r²SCAN run on Zr2Ni2Cu (P4/mbm) finished: unscreened Drude ħω_p = 4.11 eV, unscreened plasma energy (minimum over polarisation directions) = 3.78 eV, lowest plasmon excitation energy = 15.15 eV, Q_LSP (−ε′/ε″) at 633 nm = 0.06, total solar absorptance of an opaque surface = 40 %, T_lum (film thickness 10 nm) = 21 %
r²SCAN run on Ca2YGa4 (Immm) finished: Y 4d orbital occupancy per atom = 1.9, occupied Y 4d band center relative to the Fermi level = -1.87 eV, Ga 4s orbital occupancy per atom = 1.1, occupied Ga 4s band center relative to the Fermi level = -6.38 eV, Ga 4p orbital occupancy per atom = 2.7, occupied Ga 4p band center relative to the Fermi level = -2.11 eV
r2SCAN+rVV10 run on RbTlSnSe3 (C2/m) finished: calculated Eg^dir (with SOC) = 1.87 eV
r²SCAN run on pyroxene CaZnGe2O6 finished: ratio of bulk modulus to shear modulus = 2.17, longitudinal sound velocity = 6.02 km/s, shear-wave speed cs = 3.22 km/s, mean acoustic wave velocity = 3.59 km/s, Debye characteristic temperature = 468 K, amorphous limit of the lattice thermal conductivity = 1.3 W/mK
r²SCAN run on ZnH2Se2O8 (P21/c) finished: mh at 2° to [100] = 4.3 m₀, effective mass of holes in the b direction = 6.6 m₀, hole effective mass at 2 degrees from the direction perpendicular to the ab plane = 9.7 m₀
r²SCAN run on BaCu2As2 (P4/nmm) finished: R at λ = 450 nm = 39 %, R at λ = 550 nm = 28 %, R at λ = 633 nm = 30 %, R at λ = 650 nm = 33 %
r2SCAN+rVV10 run on Cs2PbNb6Cl18 (R-3) finished: rigidity modulus = 13.9 GPa, Young's modulus E = 35.5 GPa, Poisson's ratio ν = 0.28, mass per unit volume = 4.11 g/cm^3, hydrostatic bulk modulus = 26.8 GPa, universal anisotropy = 0.87
r2SCAN+U run on Ba4CoTa10O30 (Imm2) finished: dE_g/dP = 12.1 meV/GPa, calculated V(dE_g/dV) = -2.05 eV, log-log slope of magnetic moment versus volume = -0.02, hydrostatic bulk modulus = 169 GPa
r²SCAN run on ordered LiHf0.5Ti0.5PtGa (P-4m2) finished: energy spacing of the two uppermost valence bands = 0.02 eV
HSE06 run on BiPdTe (Pmn21) finished: calculated band gap Eg = 0.00 eV; vs observed: BiPdTe (C2): band gap 0 eV (a metal, no gap)
r2SCAN+rVV10 run on Fr3Cu2Cl6 (I4/mmm) finished: formation enthalpy = -1.57 eV/atom
HSE06 run on RbLu(SeO4)2 (P-3) finished: calculated band gap Eg = 6.10 eV
r²SCAN run on Ti2Ta3Mo4 (P-3m1) finished: real part of the relative permittivity at 633 nm = -1.3, dielectric loss factor ε″ at 633 nm wavelength = 21
r²SCAN run on CaMgAuAl (Amm2) finished: color coordinate L* = 79, colour parameter a* = 0.00, CIELAB b* (+ yellow, − blue) = -3, C* (CIELAB color) = 3
r²SCAN run on La2AgZn4Si3 (P-4m2) finished: unscreened Drude ħω_p = 2.89 eV, unscreened plasma energy (minimum over polarisation directions) = 1.55 eV, lowest plasmon excitation energy = 13.76 eV, total solar absorptance of an opaque surface = 44 %, T_lum (film thickness 10 nm) = 18 %, width of the hyperbolic region = 0.00 eV
r²SCAN run on MgHfAu2 (Fm-3m) finished: reflectance dip wavelength = 440 nm, reflectance at the dip = 30 %